PBEsol on HSE06 geometries predicts that a pair made of the N vacancy and a Be atom occupying a B lattice site (V(N)–Be(B)) in hexagonal boron nitride (at the measured lattice, charge -1, spin 1/2, about C2v symmetry, nucleus: Be with 2 N at 1.58 Å, part of the defect, 2.23 Å from the atom with the most spin) has an isotropic part of the beryllium-9 hyperfine coupling tensor of 0.31 MHz, a ⁹Be anisotropic hyperfine parameter b (A∥ = a + 2b) of -0.72 MHz and a net spin within the atom's Voronoi cell of 0.086 electrons. r2SCAN on HSE06 geometries predicts that a pair made of Be at an interstitial site and a Fe atom occupying a Ga lattice site (Beᵢ–Fe(Ga)) in gallium nitride (charge +2, spin 5/2, about Cs symmetry, nucleus: Be with 3 N at 1.66 to 1.67 Å and 6 Ga at 2.26 to 2.61 Å, part of the defect, 3.75 Å from the atom with the most spin) has an isotropic part of the beryllium-9 hyperfine coupling tensor of -1.21 MHz, a ⁹Be anisotropic hyperfine parameter b (A∥ = a + 2b) of -0.27 MHz, a ⁹Be nuclear quadrupolar coupling constant C_Q of 1.74 MHz and a net spin within the atom's Voronoi cell of 0.018 electrons. DD-PBE0 on HSE06 geometries gives a pair made of the Al vacancy and a Be atom occupying an Al lattice site (V(Al)–Be(Al)) in aluminum nitride (charge -1, spin 3/2, about Cs symmetry, nucleus: Be with 4 N at 1.76 to 1.83 Å, part of the defect, 1.76 Å from the atom with the most spin) (remark: a state with opposed spins is lower; the ground state is unsure) an isotropic part of the beryllium-9 hyperfine coupling tensor of 1.38 MHz, a ⁹Be anisotropic hyperfine parameter b (A∥ = a + 2b) of -0.34 MHz, a ⁹Be nuclear quadrupolar coupling constant C_Q of -0.15 MHz and a net spin within the atom's Voronoi cell of -0.005 electrons. PBEsol on HSE06 geometries predicts that a pair made of a Be substitutional and an Al substitutional (Be(C)–Al(C)) in cubic diamond (carbon) (charge 0, spin 1/2, about Cs symmetry, nucleus: Be with 6 C at 1.63 to 1.89 Å and 1 Al at 1.94 Å, part of the defect, 3.4 Å from the atom with the most spin) has an isotropic part of the beryllium-9 hyperfine coupling tensor of 0.62 MHz, a ⁹Be anisotropic hyperfine parameter b (A∥ = a + 2b) of -0.39 MHz, a ⁹Be nuclear quadrupolar coupling constant C_Q of 1.49 MHz and a net spin within the atom's Voronoi cell of 0.011 electrons.